Calculated properties

Si2Se (space group Pmmn) by HSE06+D3 => calculated lowest direct bandgap 0.15 eV, density ρ 3.61 g/cm^3, energy relative to the most stable decomposition products 148 meV atom⁻¹
Ca(N3)2 (space group Fddd) by r2SCANh => calculated lowest direct bandgap 4.68 eV, density ρ 2.24 g/cm^3, energy relative to the most stable decomposition products 106 meV atom⁻¹ [measured: density = 2.2 g/cm³]
lanthanum gallium selenide La3GaSe6 (space group Cmc21) by HSE06 => calculated lowest direct bandgap 2.52 eV
SrLaTa2O3N3 (space group Cm) by HSE06 => calculated lowest direct bandgap 2.30 eV, calculated E_g^SOC 2.22 eV, density ρ 8.52 g/cm^3, energy relative to the most stable decomposition products -1 meV atom⁻¹